First-principles data

- cubic indium oxide, Mo_In-Ga_In pair, charge +1, spin 1, on the In site with 6 O at a mean 2.18 Å and the In site with 6 O at a mean 2.19 Å, about C1 symmetry, nucleus: In with 6 O at 2.13 to 2.27 Å, 3.33 Å from the atom with the most spin: DD-PBE0 on HSE06 geometries quadrupole coupling eQVzz/h of ¹¹⁵In -120 MHz, net spin on the atom (in its Voronoi cell) 0.007 electrons